Simulation summary

crystal; case; theory; remark; result
surface-hydroxylated (-111)-oriented monoclinic HfO2 carrying 2.3 terminally bound and 2.3 bridged OH per nm²; "reaction Hf(NEtMe)4 → Hf(NEtMe)3* + NEtMe* (with further changes of bonds; Hf(NEtMe)4 = tetrakis(ethylmethylamido)hafnium), A = 1.31 nm² per cell"; rev-vdW-DF2//r2SCAN+rVV10; "r2SCAN+rVV10 missed its lab check on barriers; crowded by its periodic images"; "activation barrier (from the adsorbed state) 0.66 eV; transition-state energy (relative to the separated reactants) -1.11 eV"
bare TiN(100); "reaction C2F3O2* → C2F3O* + O* at a full inhibitor layer of CF3COOH (bound by CF3COOH → C2O2F3* + ½ H2; 5.6 per nm²), 1.78 nm² cell"; rev-vdW-DF2//r2SCAN+rVV10; r2SCAN+rVV10 missed its lab check on layers' densities and losses; activation barrier 2.69 eV